Calculated properties

| compound | system | theory | remark | BE(N 1s) relative to E_vac of the surface prior to adsorption (single-line experimental calibration) [eV] | binding energy offset of the nitrogen 1s photoemission peak from the substrate's own peak [eV] | initial-state term of ΔE_B(N 1s) relative to the substrate line [eV] | final-state (screening) contribution to the N 1s binding energy shift from the substrate line [eV] |
|---|---|---|---|---|---|---|---|
| β-Si3N4(0001) surface with 6.0 NH2 and 6.0 NH groups per nm² | N atom (in a molecule with no bond to the surface; bonded to 2 N; accepting an H bond from N) of intact adsorbed benzotriazole, coverage 0.67 per nm² | r²SCAN ΔSCF on r²SCAN+rVV10 geometries | its lab check passed, but had no case like this | 404.47 | 4.05 | 3.52 | 0.53 |